[r²SCAN+rVV10] one Ag atom on free-standing monolayer 1H-MoSe2 with a vacancy of one Mo and three of its Se neighbours (cut from the upper face), at the transition state for passing through: atom height above the monolayer mid-plane = -1.30 angstrom, electrons lost by Ag according to Bader charge analysis = 0.13 e, Hirshfeld atomic spin moment, Ag = 0.06 μB, spin moment of the whole cell (N↑ − N↓) = 1 μB, shortest Ag–Se interatomic distance = 2.57 angstrom, shortest Ag–Mo interatomic distance = 2.79 angstrom
[rev-vdW-DF2] single V atom on S-deficient freestanding monolayer 1H-NbS2, one S atom removed from the top surface, at the highest point of the minimum-energy path through the sheet: atom height above the monolayer mid-plane = -0.70 angstrom, electrons lost by V according to Bader charge analysis = 1.21 e, Hirshfeld atomic spin moment, V = 0.00 μB, spin moment of the whole cell (N↑ − N↓) = 0 μB, shortest V–S interatomic distance = 2.21 angstrom, shortest V–Nb interatomic distance = 2.69 angstrom
[r²SCAN+rVV10] single Li atom on freestanding 1H-WSe2 monolayer with two adjacent Se vacancies in the top Se layer, at the site where it settles coming from above (remark: this method missed its lab check): atom height above the monolayer mid-plane = 2.35 angstrom
[r²SCAN+rVV10] single Y atom on S-deficient freestanding monolayer 1H-WS2, one S atom removed from the top surface, adsorbed state for incidence from below (remark: this method missed its lab check): atom height above the monolayer mid-plane = -3.39 angstrom
[r²SCAN+rVV10] Zr/h-BN free-standing monolayer with a pentagon-heptagon grain boundary, tilt angle 21.8°, homoelemental B-B bonds (one Zr atom), at the site where it settles coming from above (remark: this method missed its lab check): atom height above the monolayer mid-plane = 2.09 angstrom
[rev-vdW-DF2] one Ta atom on suspended single-layer 1H-TaS2 with one O substituting for S on the upper side, at the highest point of the minimum-energy path through the sheet: atom height above the monolayer mid-plane = 1.00 angstrom, electrons lost by Ta according to Bader charge analysis = 1.72 e, Hirshfeld atomic spin moment, Ta = 0.00 μB, spin moment of the whole cell (N↑ − N↓) = 0 μB, shortest Ta–O interatomic distance = 1.85 angstrom, shortest Ta–S interatomic distance = 2.43 angstrom
[r²SCAN+rVV10] one Ag atom on free-standing monolayer 1H-MoS2 with one S vacancy in the upper face, at 6% biaxial tension, at the transition state for passing through: atom height above the monolayer mid-plane = 1.04 angstrom, electrons lost by Ag according to Bader charge analysis = 0.25 e, Hirshfeld atomic spin moment, Ag = 0.01 μB, spin moment of the whole cell (N↑ − N↓) = 1 μB, shortest Ag–S interatomic distance = 2.25 angstrom, shortest Ag–Mo interatomic distance = 2.75 angstrom
[r²SCAN+rVV10] single Mn atom on freestanding 1H-WS2 monolayer with two adjacent S vacancies in the top S layer, at the site where it settles coming from above (remark: this method missed its lab check): atom height above the monolayer mid-plane = 1.90 angstrom
[r²SCAN+rVV10] single K atom on Se-deficient freestanding monolayer 1H-MoSe2, one Se atom removed from the top surface, at the site where it settles coming from above (remark: this method missed its lab check): atom height above the monolayer mid-plane = 3.28 angstrom
[r²SCAN+rVV10] single Bi atom on S-deficient freestanding monolayer 1H-WS2, one S atom removed from the top surface, at the highest point of the minimum-energy path through the sheet: atom height above the monolayer mid-plane = -1.19 angstrom, electrons lost by Bi according to Bader charge analysis = 0.44 e, Hirshfeld atomic spin moment, Bi = 0.17 μB, spin moment of the whole cell (N↑ − N↓) = 1 μB, shortest Bi–S interatomic distance = 2.43 angstrom, shortest Bi–W interatomic distance = 2.67 angstrom
[r²SCAN+rVV10] one Ir atom on suspended single-layer 1H-WSe2 with one O substituting for Se on the upper side, adsorbed state for incidence from below (remark: this method missed its lab check): atom height above the monolayer mid-plane = -2.71 angstrom
[r²SCAN+rVV10] isolated Pd atom on defective free-standing ML 1T-PtSe2 (one V_Se, upper Se sublayer), adsorbed state for incidence from below (remark: this method missed its lab check): atom height above the monolayer mid-plane = -2.47 angstrom
[r²SCAN+rVV10] single W atom on free-standing 1L 1H-MoS2 with one S vacancy in the upper face at ε = +6% (biaxial tension), at the highest point of the minimum-energy path through the sheet: atom height above the monolayer mid-plane = -0.90 angstrom, electrons lost by W according to Bader charge analysis = 0.86 e, Hirshfeld atomic spin moment, W = 0.04 μB, spin moment of the whole cell (N↑ − N↓) = 0 μB, shortest W–S interatomic distance = 2.35 angstrom, shortest W–Mo interatomic distance = 2.48 angstrom
[r²SCAN+rVV10] lone V atom on a substrate-free h-BN monolayer having a single vacancy at an N site, at the highest point of the minimum-energy path through the sheet (remark: the top is a crossing of two electronic states): atom height above the monolayer mid-plane = -0.54 angstrom, electrons lost by V according to Bader charge analysis = 1.16 e, Hirshfeld atomic spin moment, V = 1.25 μB, spin moment of the whole cell (N↑ − N↓) = 2 μB, shortest V–B interatomic distance = 1.87 angstrom, shortest V–N interatomic distance = 1.87 angstrom
[r²SCAN+rVV10] one Au atom on free-standing monolayer 1H-WS2 with two neighbouring S vacancies in the upper face, at the transition state for passing through: atom height above the monolayer mid-plane = -0.25 angstrom, electrons lost by Au according to Bader charge analysis = -0.47 e, Hirshfeld atomic spin moment, Au = 0.06 μB, spin moment of the whole cell (N↑ − N↓) = 1 μB, shortest Au–S interatomic distance = 2.38 angstrom, shortest Au–W interatomic distance = 2.42 angstrom
[r²SCAN+rVV10] one Ti atom on unsupported monolayer hexagonal BN containing a Stone-Wales defect, at the site where it settles coming from above (remark: this method missed its lab check; the atom heals the defect): atom height above the monolayer mid-plane = 1.70 angstrom
[r²SCAN+rVV10] Cr/h-BN free-standing monolayer with a pentagon-heptagon grain boundary, tilt angle 21.8°, homoelemental B-B bonds (one Cr atom), adsorbed state for incidence from below (remark: this method missed its lab check): atom height above the monolayer mid-plane = -2.23 angstrom
[r²SCAN+rVV10] one Ru atom on suspended single-layer 1H-MoS2 with one O substituting for S on the upper side, at the site where it settles coming from above (remark: this method missed its lab check): atom height above the monolayer mid-plane = 2.59 angstrom
[r²SCAN+rVV10] one Na atom on suspended single-layer 1H-WS2 with a vacancy cluster of one W plus three nearest-neighbour S atoms, cut from the top face, at the highest point of the minimum-energy path through the sheet: atom height above the monolayer mid-plane = -0.50 angstrom, electrons lost by Na according to Bader charge analysis = 0.81 e, Hirshfeld atomic spin moment, Na = 0.01 μB, spin moment of the whole cell (N↑ − N↓) = 1 μB, shortest Na–S interatomic distance = 2.47 angstrom, shortest Na–W interatomic distance = 3.06 angstrom
[r²SCAN+rVV10] isolated In atom on defective free-standing ML 1T-PtS2 (one V_S, upper S sublayer), at the highest point of the minimum-energy path through the sheet: atom height above the monolayer mid-plane = 1.01 angstrom, electrons lost by In according to Bader charge analysis = 0.97 e, Hirshfeld atomic spin moment, In = 0.04 μB, spin moment of the whole cell (N↑ − N↓) = 1 μB, shortest In–Pt interatomic distance = 2.52 angstrom, deformation energy of the sheet = 3.89 eV
[r²SCAN+rVV10] single Y atom on S-deficient freestanding monolayer 1H-MoS2, one S atom removed from the top surface, at the highest point of the minimum-energy path through the sheet: atom height above the monolayer mid-plane = -0.65 angstrom, electrons lost by Y according to Bader charge analysis = 1.60 e, Hirshfeld atomic spin moment, Y = 0.16 μB, spin moment of the whole cell (N↑ − N↓) = 1 μB, shortest Y–S interatomic distance = 2.41 angstrom, shortest Y–Mo interatomic distance = 2.57 angstrom
[r²SCAN+rVV10] isolated Co atom on defective free-standing ML 1T-HfS2 (one V_S, upper S sublayer), at the highest point of the minimum-energy path through the sheet: atom height above the monolayer mid-plane = 0.33 angstrom, electrons lost by Co according to Bader charge analysis = -0.42 e, Hirshfeld atomic spin moment, Co = 1.09 μB, spin moment of the whole cell (N↑ − N↓) = 1 μB, shortest Co–Hf interatomic distance = 2.37 angstrom, deformation energy of the sheet = 0.58 eV
[r²SCAN+rVV10] isolated Cr atom on defective free-standing ML 1T-TiS2 (one V_S, upper S sublayer), adsorbed state for incidence from below (remark: this method missed its lab check): atom height above the monolayer mid-plane = -2.35 angstrom
[r²SCAN+rVV10] one W atom on suspended single-layer 1H-MoSe2 with one O substituting for Se on the upper side, at the highest point of the minimum-energy path through the sheet (remark: the top is a crossing of two electronic states): atom height above the monolayer mid-plane = -2.95 angstrom, electrons lost by W according to Bader charge analysis = 0.70 e, Hirshfeld atomic spin moment, W = 2.85 μB, spin moment of the whole cell (N↑ − N↓) = 4 μB, shortest W–Se interatomic distance = 2.37 angstrom, shortest W–Mo interatomic distance = 2.95 angstrom
[r²SCAN+rVV10] isolated Ti atom on defective free-standing ML 1T-PtS2 (one V_S, upper S sublayer), at the highest point of the minimum-energy path through the sheet (remark: the top is a crossing of two electronic states): atom height above the monolayer mid-plane = -1.95 angstrom, electrons lost by Ti according to Bader charge analysis = 1.49 e, shortest Ti–S interatomic distance = 2.26 angstrom, shortest Ti–Pt interatomic distance = 2.74 angstrom, deformation energy of the sheet = 1.66 eV
[r²SCAN+rVV10] isolated K atom on defective free-standing ML 1T-HfSe2 (one V_Se, upper Se sublayer), at the site where it settles coming from above (remark: this method missed its lab check): atom height above the monolayer mid-plane = 3.11 angstrom
[r²SCAN+rVV10] isolated Hf atom on defective free-standing ML 1T-PtS2 (one V_S, upper S sublayer), at the site where it settles coming from above (remark: this method missed its lab check): atom height above the monolayer mid-plane = 1.32 angstrom
[r²SCAN+rVV10] single Fe atom on freestanding 1H-MoS2 monolayer with two adjacent S vacancies in the top S layer, adsorbed state for incidence from below (remark: this method missed its lab check): atom height above the monolayer mid-plane = -2.63 angstrom
[r²SCAN+rVV10] lone S atom on a substrate-free monolayer of hexagonal BN with one vacant N site, the relaxed defect's two sides differ, and one is called the upper, where it lands from below: height above the sheet's mid-plane = -1.33 Å, atoms-in-molecules (Bader) charge of the sulfur atom = -1.39 e, magnetic moment in the PAW sphere of S = 0.05 μB, minimum guest-to-sheet sulfur–boron distance r_min = 1.90 angstrom, maximum displacement d_max of any atom in the sheet = 0.60 angstrom, magnetic moment from the integrated net spin density = 1 μB
[r²SCAN+rVV10] single Ru atom on freestanding 1H-WSe2 monolayer with two adjacent Se vacancies in the top Se layer, at the site where it settles coming from above (remark: this method missed its lab check): atom height above the monolayer mid-plane = 1.85 angstrom
[r²SCAN+rVV10] Bi/h-BN free-standing monolayer with a pentagon-heptagon grain boundary, tilt angle 21.8°, homoelemental N-N bonds (one Bi atom), adsorbed state for incidence from below (remark: this method missed its lab check): atom height above the monolayer mid-plane = -2.29 angstrom
[r²SCAN+rVV10] one Ta atom on free-standing monolayer 1H-MoS2 with a vacancy of one Mo and three of its S neighbours (cut from the upper face), where it lands from below (remark: this method missed its lab check): atom height above the monolayer mid-plane = -0.17 angstrom